Computed values

formula, symmetry, case, functional, result
Sn₂CaS₃, P3̄m1, -, r2SCAN, average volume per atom 24 A^3/atom
Bi₃SbV₄O₁₆, P2, +1.6% biaxial strain in the (100) plane, PBEsol, electron effective mass m* 1.42 m0
Al₅Co₂Ti, I4/mmm, -, HSE12, lowest zone-center optical phonon frequency (negative if imaginary) 184.7 cm⁻¹
C₆H₄S₄, P2₁/c, at 4.5 GPa, LDA, calculated E_g 0.8 eV